{"compound": "orthorhombic perovskite ScAlO₃", "system": "C_O center (site 1 of 2), 4.17% C doping", "method": "PBEsol", "theoretical energy of the lowest unoccupied state relative to the highest occupied state [eV]": 0.492}
{"compound": "ordered ZnSn₀.₇₅Si₀.₂₅P₂", "space_group": "C2, no. 5", "method": "PBEsol", "formation enthalpy [eV atom⁻¹]": -0.20}
{"compound": "Ga₅AlN₃As₃", "space_group": "P31m, no. 157", "system": "(10-10) surface plane, slab thickness = 16.0 Å", "method": "r2SCAN", "specific surface energy [J m-2]": -0.26}
{"compound": "Mg₂Al₂S₂Se₃", "system": "Al_Mg× center in a sheet, supercell of 36 atoms", "method": "GAM", "remark": "doubtful", "total spin moment per cell [μ_B]": 0.295, "largest local spin magnetic moment μ_spin [μ_B]": 0.013}